## Ag4 Al1 Zn2 (space group Cmmm), neutral Ag self-interstitial (Agᵢ), 28-atom cell
HSE06 hybrid DFT results
remark: doubtful: the cells may differ in a second way, such as a distortion that only some of them made, so their differences needn't come from the stated change
density of states within about 0.4 eV of the Fermi level: 0.221 states/eV per atom

## L12 scandium trialuminide, neutral missing Sc atom (VSc), 32-atom cell
DFT-LDA results
density of states within about 0.4 eV of the Fermi level: 0.342 states/eV per atom

## Mo1 Nb2 Se10 Ta2 (space group Cm), Sb atom occupying a Se lattice site (SbSe) (site 8 of 10), 1 in 30
SOGGA results
density of states within about 0.4 eV of the Fermi level: 0.589 states/eV per atom

## N4 Nb1 Ta2 Zr1 (space group P4mm)
DFT (PBEsol) results
density of states within about 0.4 eV of the Fermi level: 0.380 states/eV per atom

## luzonite Cu₃AsS₄, Ga atom occupying an As lattice site (GaAs), 1 in 5
HSE12s results
density of states within about 0.4 eV of the Fermi level: 0.325 states/eV per atom

## Ga5 Mg1 O8 (space group F-43m)
r2SCAN+D3(BJ) results
density of states within about 0.4 eV of the Fermi level: 0.083 states/eV per atom

## Ca1 Pt2 Zn1 (space group C2/m), neutral H in an interstitial position (Hᵢ), 36-atom cell
r2SCAN meta-GGA results
density of states within about 0.4 eV of the Fermi level: 0.329 states/eV per atom

## Au1 In1 Ni2 (space group P4/mmm), neutral antisite In on the Au sublattice (InAu), 32-atom cell
WC results
remark: doubtful: the average over energy may be far from the value at the Fermi level itself, and can even change the other way
density of states within about 0.4 eV of the Fermi level: 0.469 states/eV per atom

## Pt3 S4 Se4 Ta1 (space group P3m1), Br atom occupying a S lattice site (BrS) (site 4 of 4), 1 in 12
rVV10 results
density of states within about 0.4 eV of the Fermi level: 0.255 states/eV per atom

## L10 manganese aluminum, Nb atom occupying an Al lattice site (NbAl), 12.5% Nb
HISS results
density of states within about 0.4 eV of the Fermi level: 0.281 states/eV per atom
spin polarisation near the Fermi level: -12.74 %
net spin moment of the cell: 29.05 μB
largest spin moment on one atom: 4.137 μB

## N1 Si1 W2 (space group P2)
r2SCAN meta-GGA results
density of states within about 0.4 eV of the Fermi level: 0.367 states/eV per atom
shear modulus (Hill average): 93.55 GPa
Young's modulus (Hill average): 252.0 GPa
Poisson's ratio (Hill average): 0.347
longitudinal speed of sound in a polycrystal: 5.492 km/s
transverse speed of sound in a polycrystal: 2.658 km/s

## Ba1 Pt1 Sr1 (space group P3m1)
r2SCAN+SOC results
density of states within about 0.4 eV of the Fermi level: 0.475 states/eV per atom

## Ag7 Cu2 (space group R-3), Ni atom occupying a Cu lattice site (NiCu), 1 in 8
HSE06 hybrid DFT results
density of states within about 0.4 eV of the Fermi level: 0.223 states/eV per atom

## Ca2AlO4 (space group I4/mmm), neutral O vacancy (next to 2 Al), 35-atom cell
DFT-LDA results
density of states within about 0.4 eV of the Fermi level: 0.575 states/eV per atom

## Ga4 Mn1 Pt3 Y2 (space group P-4m2), neutral missing Ga atom (VGa) (site 1 of 3), 30-atom cell
r2SCAN meta-GGA results
density of states within about 0.4 eV of the Fermi level: 0.510 states/eV per atom
spin polarisation near the Fermi level: -3.66 %
net spin moment of the cell: 9.298 μB
largest spin moment on one atom: 3.606 μB

## L12 TaCo₃, Ag atom occupying a Co lattice site (AgCo), 1 in 24
r2SCAN meta-GGA results
density of states within about 0.4 eV of the Fermi level: 0.808 states/eV per atom